* rhombohedral LaAlO3 (space group R-3c), vacancy of La next to a vacancy of O, in its lowest form at each charge: HSEsol (remark: rough, as the host's stress is far from linear; not checked against measurements) pressure coefficient of the transition level's height above the valence band (0/-1) -1 meV/GPa, pressure coefficient of the transition level's depth below the conduction band (0/-1) -10 meV/GPa
* alpha-quartz SiO2 (space group P3221), C on Si's site next to a vacancy of O, in its lowest form at each charge: r2SCAN meta-GGA (remark: depends on the cell's size; one charge would lose its carrier to a band; not checked against measurements) pressure coefficient of the transition level's height above the valence band (-1/-2) 89 meV/GPa, pressure coefficient of the transition level's depth below the conduction band (-1/-2) 4 meV/GPa